{"formula": "Ru2Si on Si(001), with segregated N", "xc": "r2SCAN", "γ_int [J m-2]": -0.31}
{"formula": "crystalline Zr3TaN4/a-Al2O3 interface, interfacial oxygen 4.5 nm⁻²", "xc": "r²SCAN with HSE06 band edges", "remark": "a learned potential made the glass; doubtful", "hole barrier height [eV]": 3.746}
{"formula": "GdSi–BeTe(001) interface", "xc": "r²SCAN with HSE06 band edges", "remark": "this method failed a lab check: a barrier's change between two contacts on one III–V crystal; this method failed a lab check: a barrier's change between two nitrides or other such compounds on Si or Ge; 4f levels left out", "electron barrier height [eV]": 1.17, "hole barrier height [eV]": 1.24}
{"formula": "AlInAs2(100) [P-4m2] [zincblende (110)]/CsICl2(12-32) [R-3m]", "xc": "r²SCAN+rVV10 with HSE06 band edges", "valence band step from CsICl2 to AlInAs2 [eV]": 1.29, "conduction band step from CsICl2 to AlInAs2 [eV]": -0.52}
{"formula": "Os(10-10) [P63/mmc]/NbBO4(110) [I41/amd] interface", "xc": "r²SCAN+rVV10 with HSE06 band edges", "remark": "this method failed a lab check: a barrier's change between two metals on one substrate", "electron barrier height [eV]": 0.49, "hole barrier height [eV]": 3.81}
{"formula": "SrVO3–Si(110) interface", "xc": "r²SCAN with HSE06 band edges", "remark": "this method failed its lab check", "electron barrier height [eV]": 0.40, "hole barrier height [eV]": 0.72}
{"formula": "TiAl on InAlP2(001)", "xc": "r²SCAN with HSE06 band edges", "remark": "this method failed a lab check: a barrier's change between two contacts on one III–V crystal; this method failed a lab check: a barrier's change between two nitrides or other such compounds on Si or Ge", "electron barrier height [eV]": 1.00, "hole barrier height [eV]": 1.23}
{"formula": "largely disordered Lu3W/a-HfSiO4 interface, interfacial oxygen 7 nm⁻²", "xc": "r2SCAN", "remark": "a learned potential made the glass", "electrode work function (WF) after interface cleavage [eV]": 3.293}
{"formula": "HfSiO4(100) [I41/amd] on a Ho2O2Se(0001) [P-3m1] substrate", "xc": "r²SCAN+rVV10", "interface separation energy [J m-2]": 0.59, "minimum interfacial distance [Å]": 2.37, "interface dipole [eV]": -0.22}
{"formula": "Zn0.9375Cd0.0625S0.1875Se0.8125/Zn0.4375Cd0.1875Mg0.375S0.625Se0.375 heterojunction on GaAs(001)", "xc": "HSE06 + spin-orbit coupling", "conduction band step from Zn0.9375Cd0.0625S0.1875Se0.8125 to Zn0.4375Cd0.1875Mg0.375S0.625Se0.375 [eV]": 0.024, "valence band step from Zn0.4375Cd0.1875Mg0.375S0.625Se0.375 to Zn0.9375Cd0.0625S0.1875Se0.8125 [eV]": 0.572, "theoretical band gap of Zn0.9375Cd0.0625S0.1875Se0.8125 [eV]": 2.344, "theoretical band gap of Zn0.4375Cd0.1875Mg0.375S0.625Se0.375 [eV]": 2.940}
{"formula": "HfSi on GaAs(001)", "xc": "r²SCAN with HSE06 band edges", "remark": "this method failed a lab check: a barrier's change between two contacts on one III–V crystal; this method failed a lab check: a barrier's change between two nitrides or other such compounds on Si or Ge", "electron barrier height [eV]": 0.57, "hole barrier height [eV]": 0.66}
{"formula": "I4/mcm Ni2B(101) on Fm-3m BaO(100)", "xc": "r²SCAN+rVV10 with HSE06 band edges", "remark": "this method failed a lab check: a barrier's change between two metals on one substrate", "electron barrier height [eV]": 1.14, "hole barrier height [eV]": 2.08}
{"formula": "SiO2(10-10) [P3221] on a Mo(110) [Im-3m] substrate", "xc": "r²SCAN+rVV10", "remark": "this method missed its lab check", "film's out-of-plane static permittivity": 4.59}
{"formula": "LaMg(110) [Pm-3m] on a Mo3Ge(110) [Pm-3n] substrate", "xc": "r²SCAN+rVV10", "interface separation energy [J m-2]": 3.01, "minimum interfacial distance [Å]": 2.55, "contact potential across the interface [eV]": -0.63}
{"formula": "WSi2 on BP(110)", "xc": "r2SCAN", "γ_int [J m-2]": 2.35}
{"formula": "Si(100) [Fd-3m] on a TiO2(112) [I41/amd] substrate", "xc": "r²SCAN+rVV10", "interface separation energy [J m-2]": 1.35, "minimum interfacial distance [Å]": 1.67, "interface dipole [eV]": -0.96}
{"formula": "F-43m CdSe(110) on Fm-3m PbSe(110)", "xc": "r²SCAN+rVV10 with HSE06 band edges", "valence band step from PbSe to CdSe [eV]": -0.98}
{"formula": "AlAs1−xSbx (x = 0.125)/Ge heterojunction on GaAs(110)", "xc": "HSE06 + spin-orbit coupling", "remark": "this method failed a lab check: barrier for electrons", "conduction band step from AlAs0.875Sb0.125 to Ge [eV]": 0.064}
{"formula": "TaNi3(001) [Pmmn] on a Mg3NF3(100) [Pm-3m] substrate", "xc": "r²SCAN+rVV10", "minimum interfacial distance [Å]": 2.01, "interface dipole [eV]": 1.89}
{"formula": "AlxGa1−xN (x = 0.625)/AlxGa1−xN (x = 0.0625) heterojunction on GaN(0001)", "xc": "HSE06 + spin-orbit coupling", "remark": "this method failed a lab check: barrier for holes", "valence band step from Al0.0625Ga0.9375N to Al0.625Ga0.375N [eV]": -0.304}
{"formula": "SrSnxTi1−xO3 (x = 0.5)/KNbxSb1−xO3 (x = 0.5) heterojunction on SrTiO3(001)", "xc": "a dielectric-dependent hybrid + spin-orbit coupling", "valence band step from KNb0.5Sb0.5O3 to SrSn0.5Ti0.5O3 [eV]": 0.150, "theoretical band gap of SrSn0.5Ti0.5O3 [eV]": 5.305, "theoretical band gap of KNb0.5Sb0.5O3 [eV]": 4.954}
{"formula": "PdV on amorphous ZrO2", "xc": "r2SCAN", "remark": "a learned potential made the glass; this method failed a lab check: effective work function on HfO₂", "effective gate work function φm,eff [eV]": 4.240}
{"formula": "Ti2AlC(0001) [P63/mmc] on a Nb2Se(100) [C2/m] substrate", "xc": "r²SCAN+rVV10", "interface separation energy [J m-2]": 3.05, "minimum interfacial distance [Å]": 2.46, "contact potential across the interface [eV]": 0.80}
{"formula": "BeS(110) [F-43m]/BAs(110) [F-43m]", "xc": "r²SCAN+rVV10 with dielectric-dependent hybrid r²SCAN band edges", "remark": "this method missed its lab check", "conduction band step from BAs to BeS [eV]": 0.04}